{"compound": "amorphous In-Zn oxide (In:Zn = 1:5)", "system": "defect-free", "method": "r2SCAN meta-GGA", "remark": "such values missed their lab check; a learned potential made the glass", "mean absolute C_Q(¹⁷O), avg. of 6 quenched samples [MHz]": 2.42, "minimum over 6 quenched structures of the average absolute quadrupolar coupling C_Q for ¹⁷O [MHz]": 2.32, "mean absolute C_Q(¹⁷O), max. of 6 quenched samples [MHz]": 2.55, "1σ dispersion of the mean absolute C_Q(¹⁷O) over 6 quenched samples [MHz]": 0.08, "average absolute ⁶⁷Zn quadrupole coupling constant C_Q over 6 quenched models [MHz]": 19.9, "mean size of the quadrupole coupling C_Q of ⁶⁷Zn, lowest of 6 quenched samples [MHz]": 18.9}